Computed values

We ran r2SCAN+SOC on a neutral Cu vacancy (site 3 of 4) in trigonal Sn3Cu8Sc in P3m1, trigonal (36-atom cell, μi = μi(pure element)) (remark: doubtful: it includes the strain energy of another functional's geometry) and found that its formation enthalpy is 0.69 eV.

When the (100) surface of Sr2CdSb2 in Cmc21 (7.1 Å film) is calculated with HSE06, the E_surf is 0.74 J m⁻².

When a neutral C vacancy (next to 3 Hf and 3 Mo) in rhombohedral MoHf2Ti2C5 in R-3m, rhombohedral (40-atom supercell) is calculated with GGA-PBEsol, the density of states N(E) averaged over approximately EF ± 0.4 eV is 0.242 states/eV per atom.

When monoclinic CrBaSeO6 in C2, monoclinic is calculated with r²SCAN, the lattice constant a is 5.060 Å, the lattice parameter b is 8.506 Å and the unit-cell edge length c is 5.769 Å.